Computed values

α-cristobalite SiO2(101) with 4.9 single silanols per nm², reaction OH* + aniline → NHPh* + H2O (surface group's replacement), 1.63 nm² cell by rev-vdW-DF2//r2SCAN+rVV10 (remark: not checked against measurements) -> activation energy with respect to the adsorbed reactant 1.75 eV, apparent barrier referenced to separated reactants 1.00 eV, barrier for the back reaction of the adsorbed products 1.01 eV, overall barrier height, largest energy difference between any state and a later, higher one, counting desorption 1.75 eV
H-terminated Si(110) except at the reaction site, reaction SiH2Cl2(g) → SiH2Cl* + Cl* (dissociative adsorption) at two top atoms that surface each other across a trough (bare Si and bare Si), periodic surface cell, 1.25 nm² by RPBE//r2SCAN+rVV10 (remark: r2SCAN+rVV10 missed its lab check on barriers; a lower path may exist) -> activation energy with respect to the adsorbed reactant 0.44 eV, apparent barrier referenced to separated reactants 0.60 eV, Ea,rev 2.13 eV, overall barrier height, largest energy difference between any state and a later, higher one 0.60 eV